Computed values

Calculations on Rh-on-Rh(100) thermal ALD, MeCpRh(CHD) pulse then N2H4 pulse (doses: 10 Pa for 2 s then 100 Pa for 10 s, with 5 s purges, chd: 1,3-cyclohexadiene) with a mean-field microkinetic model on RPBE//rev-vdW-DF2 (worse than guessing on published processes) (remark: this model missed its lab check; the model has no sink for the precursor's carbon, so any that stays limits growth; no growth of Rh; that may be false, as this functional puts deposition too far uphill) yield a net Rh atom uptake per ALD cycle at 100 °C of 0.00 atoms/nm², a net Rh atom uptake per ALD cycle at 200 °C of 0.00 atoms/nm², a net Rh atom uptake per ALD cycle at 300 °C of 0.00 atoms/nm² and a net Rh atom uptake per ALD cycle at 400 °C of 0.00 atoms/nm².

Calculations on V_Al near the SiO2/Al0.25Ga0.75N interface on the polar faces of Al0.25Ga0.75N (0.6 Å into the Al0.25Ga0.75N from interface 1, the metal face, (0001), of Al0.25Ga0.75N against SiO2, at a site bonded to 3 N + 1 O, Fermi level at the VBM of Al0.25Ga0.75N, against fcc Al) with HISS (remark: one site in one model; the defect moves or rebonds away from this site; includes a wider rearrangement of the stack; not converged with the cell's size; a hybrid's energy for a metal is a doubtful reference; not checked against measurements) yield a ΔE_f, charge state +3 of 2.20 eV.

Calculations on an interstitial Nb atom in tantalum disilicide (P6222) with optB86b-vdW on r²SCAN geometries (remark: not checked against measurements) yield a solution energy of Nb relative to bulk Nb of 5.19 eV.

With ωB97M-V/C-PCM//B3LYP-D4, we obtain for Ge-O bond breaking by H3PO4(aq) in GeO2 modeled as a Ge(OH)3-OGe(OH)3 cluster (1 further explicit water, etchant at 1 mol/L, associative path) (remark: this method missed its lab check) a ΔG_RC relative to isolated reactants (T = 25 °C) of -7.0 kJ mol⁻¹, a relative Gibbs energy of TS1 (Ge-O bond forming and H transfer, 25 °C, separated reactants taken as zero) of 11.8 kJ mol⁻¹, a ΔG(INT1, adduct) at 25 °C relative to separated reactants of 10.0 kJ mol⁻¹, a Gibbs free energy change from the separated reactants to the second intermediate, an adduct, at 25 °C of 10.3 kJ mol⁻¹, a free energy of the third transition state (2 hydrogen transfers) relative to the isolated reactants at 25 °C of 27.3 kJ mol⁻¹ and a ΔG(INT3, adduct) vs. separated reactants at 25 °C of 19.5 kJ mol⁻¹.

With HSE06+D3(BJ), we obtain for W_Hf near the a-HfO2/monolayer WSe2 interface (1.8 Å into the amorphous HfO2 from interface 1, at a site bonded to 5 O) (remark: one site in one model; includes a wider rearrangement of the stack; this method missed its lab check) an ε(+2/+1) − E_VBM (monolayer WSe2) of 0.48 eV, a (+2/+1) transition level below the conduction band minimum of monolayer WSe2 of 1.27 eV, a +2/+1 trap level above the valence band edge of amorphous HfO2 of 2.84 eV, a (+2/+1) charge transition level below the CBM of amorphous HfO2 of 2.72 eV, an ε(+1/0) − E_VBM (monolayer WSe2) of 1.41 eV and a (+1/0) transition level below the conduction band minimum of monolayer WSe2 of 0.34 eV.

With r²SCAN, we obtain for Sn at the coincidence interface of Cu(001) with TiN(001) (substituting for Cu 1.4 Å from the interface plane, one solute atom per 0.83 nm², matched at 13:9 surface cells, rotated by 33.7°, TiN strained by 1.5% and 1.5%) (remark: not checked against measurements; an idealized interface, with no sites tried inside the TiN) an impurity segregation energy with respect to the substitutional position in bulk Cu (negative = attractive) of -0.43 eV.

With rev-vdW-DF2, we obtain for the reaction RuCl4* + Al* → RuCl3* + AlCl* on Al-terminated RuAl(100) precovered with 14.9 Al per nm² (1.07 nm² cell) (remark: this method missed its lab check on clean surfaces' barriers; the layer is metastable; the clean surface's value is doubtful; the barrier may be too low, as DFT didn't follow the whole path; only an estimate, as no saddle converged; further bonds break past the saddle) a transition-state destabilization relative to the clean surface, both energies referenced to the gas (positive = less stable) of 0.50 eV.

With HSE06, we obtain for O on C's site next to a vacancy of Si in 3C-SiC (F-43m) (in its lowest form at each charge) (remark: not checked against measurements) a lowest diagonal component of the elastic dipole tensor in its principal axes, for charge state +1 and a Fermi level at the valence band edge (positive if it swells the crystal) of -4.2 eV, a middle eigenvalue of the elastic dipole tensor, charge state +1, E_F at the valence band maximum (positive for lattice expansion) of -1.7 eV and a P_1 in the +1 charge state for E_F = E_v (elastic dipole principal values ordered P_1 ≥ P_2 ≥ P_3, positive for dilatation of the crystal) of 7.6 eV.

Calculations on an O atom (bonded to 3 In; 2.63 Å from the defect) at interstitial H (charge -1; as H on metal; nearest metals Zn at 1.6 Å, In at 2.1 Å, In at 2.6 Å, In at 3.0 Å and In at 3.4 Å) in amorphous In-Ga-Zn oxide (In:Ga:Zn = 2:1:2) with HSE06 on r²SCAN geometries (remark: such values missed their lab check; a learned potential made the glass; usually not the lowest form at this charge) yield a ¹⁷O C_Q of 5.19 MHz.

Calculations on the reaction Sn* + 4 F* + Ga(NMe2)3(g) → Sn vacancy + SnF3(NMe2)(g) + GaF(NMe2)2(g) at a top Sn atom (originally bonded to 5 O and 1 F) on rutile SnO2(110) fluorinated to a coverage of 9.3 F atoms/nm² (1.29 nm² cell) with HSE06-D3(BJ)//r²SCAN+rVV10 (remark: r2SCAN+rVV10 missed its lab check on which materials etch; sensitive to the slab's thickness) yield a total reaction energy per atom removed of 5.30 eV.

Calculations on a Ga atom (bonded to 4 O; 2.52 Å from the defect) at an O vacancy holding two H (charge +2; as one H on metal and a hydroxyl; the missing O was bonded to 2 Ga; nearest metals Ga at 1.8 Å, Ga at 2.0 Å, Ga at 2.7 Å, In at 3.3 Å and In at 3.5 Å) in indium gallium oxide (amorphous, 1 In per 2 Ga) with LAK on r²SCAN geometries (remark: such values missed their lab check; a learned potential made the glass) yield a ⁷¹Ga quadrupole coupling constant (C_Q) of -19.9 MHz.

Calculations on the reaction (CH3)2NNH2* → CH3N(CH2)NH2* + H* on Ru(0001) precovered with 1.3 hfac per nm² (1.59 nm² cell, hfac: hexafluoroacetylacetonate) with harmonic transition-state theory on RPBE//rev-vdW-DF2 (remark: may be too fast, as any rise to the separated fragments isn't counted) yield a log10 k_fwd (s⁻¹) at 200 °C of 6.9, a log10 k_fwd (s⁻¹) at 300 °C of 8.0 and a log10 k_fwd (s⁻¹) at 400 °C of 8.7.